{"formula": "adsorbate-free Ru(0001)", "case": "surface Ru atom (bonded to 9 Ru, and to I of the adsorbate; level with the adsorbate-free surface's top heavy atom; one of 9 alike) beside reacted TiI4 (split into I3Ti (on Ru) and I (on Ru)), θ = 0.99 nm⁻²", "xc": "RPBE ΔSCF on r2SCAN+rVV10 geometries", "remark": "its lab check passed, but had no case like this; other products may be lower", "core-level Ru 3d5/2 binding energy (from the Fermi level, calibrated to one measured line) [eV]": 279.67, "core-level Ru 3d5/2 binding-energy shift (relative to the substrate's own line) [eV]": -0.32}
{"formula": "bare RuAl(110)", "case": "surface Ru atom (bonded to 6 Al and 4 Ru, and to N of the adsorbate; 0.2 Å above the adsorbate-free surface's top heavy atom) beside reacted Co(CO)3(NO) (split into C2CoNO3 (on Al and Ru) and CO (on Ru)), coverage 1.00 per nm²", "xc": "r2SCAN ΔSCF on r2SCAN+rVV10 geometries", "remark": "its lab check passed, but had no case like this; its calibration, in a metal, may not carry over; other products may be lower", "core-level Ru 3d5/2 binding energy (from the Fermi level, calibrated to one measured line) [eV]": 279.34}